PBEsol with a finer k-mesh on r2SCAN+rVV10 geometries gives a short-circuited TiN(111)/ZrO2(001)/TiN(111) capacitor with a polar Pca2_1 film and Ti-terminated electrodes (8 cation planes thick, rock-salt TiN strained to fit the film, abrupt single-domain model, polarization counted from cubic fluorite, with 1/2 F added for each outermost cation at its top interface, at the bottom electrode) (remark: the same calculation in r2SCAN+rVV10 missed its lab check; a band edge is near the Fermi level in r2SCAN+rVV10, so carriers may spill into the film; electrons in the film probably pin an interface's barrier; includes any change in the interface's bonding) a change in the electron barrier on polarization switching (pointing away from the electrode minus toward it) of 0.47 eV.